{"formula": "LiAg4F5", "sg": "I4/m, no. 87", "xc": "DFT (r2SCAN)", "remark": "without LO-TO splitting", "highest-frequency Γ mode without LO–TO splitting [cm-1]": 374}
{"formula": "Ti5Ir", "sg": "Cmmm, no. 65", "xc": "hybrid DFT (HSE06)", "remark": "without LO-TO splitting", "highest-frequency Γ mode without LO–TO splitting [cm-1]": 275}
{"formula": "YGaH6", "sg": "R-3m, no. 166", "case": "+1% equibiaxial strain in (0001)", "xc": "DFT (PBEsol)", "remark": "without LO-TO splitting", "highest-frequency Γ mode without LO–TO splitting [cm-1]": 1494}
{"formula": "Ti4RhAu3", "sg": "I4/mmm, no. 139", "xc": "hybrid DFT (HSE06)", "remark": "without LO-TO splitting", "highest-frequency Γ mode without LO–TO splitting [cm-1]": 284}